Simulation summary

PBEsol with spin-orbit coupling run on a CuInP2S6-type monolayer of CuBiP2Se6 in its polar form, the polar form is taken with its dipole pointing up, doped by two symmetric gates, carriers at 300 K, atoms held fixed, steps are vacuum above minus below, each extrapolated to the plane midway between the outermost atoms (remark: not checked against measurements) finished: electrostatic potential step Δφ at a 2D hole density of 10×10¹³ cm⁻² = 295.1 mV, electrostatic potential step Δφ at a 2D hole density of 3×10¹³ cm⁻² = 309.0 mV, electrostatic potential step Δφ at a 2D hole density of 1×10¹³ cm⁻² = 312.1 mV, Δφ at zero carrier concentration = 313.1 mV, ΔV at n_e = 1×10¹³ cm⁻² = 308.3 mV, ΔV at n_e = 3×10¹³ cm⁻² = 304.2 mV